formula, case, method, remark, log10(kf/s⁻¹) at 200 °C, log10(kf/s⁻¹) at 300 °C, log10(kf/s⁻¹) at 400 °C, log10 of the reverse reaction rate per site in s⁻¹ at unit coverages and 300 °C
Rh(cod)* → Rh* + cod* on Rh(100), "cod: 1,5-cyclooctadiene", harmonic transition-state theory on RPBE//rev-vdW-DF2, "the path may rise further; only an estimate, as no saddle converged", -5.8, -2.6, -0.3, 6.3